DFT results

When rocksalt silver bromide is calculated with PW91, the calculated smallest direct gap is 2.445 eV. Measurements on AgBr (phase not stated) find a smallest direct gap of 4.44 eV (4.2 K, exciton peak plus binding energy, optical absorption).
When CuAlS2 (copper aluminum disulfide) [I-42d] (at the lattice parameters of CuAlSe2) is calculated with PBEsol, the calculated smallest direct gap is 0.900 eV. Experiment gives unstrained CuAlS2 (chalcopyrite, I-42d) a band gap of 3.49 eV (300 K, direct, electroreflectance).